Calculations on Mg replacing Al next to C replacing N in wurtzite aluminum nitride (P6₃mc) (charge -1, spin 1/2, about C3v symmetry, nucleus: Al with 3 N at 1.89 to 1.92 Å and 1 C at 1.91 Å, 1.91 Å from the atom with the most spin, mean of 3 alike) with DD-PBE0 on HSE06 geometries yield a quadrupole coupling eQVzz/h of ²⁷Al of -7.16 MHz and a net spin on the atom (in its Voronoi cell) of 0.010 electrons.
Calculations on the W interstitial in alpha-alumina (charge +2, spin 1, about S6 symmetry, nucleus: Al with 6 O at 1.78 to 2.18 Å, 2.31 Å from the atom with the most spin, mean of 2 alike) with r2SCAN on HSE06 geometries yield a quadrupole coupling eQVzz/h of ²⁷Al of -9.43 MHz and a net spin on the atom (in its Voronoi cell) of 0.002 electrons.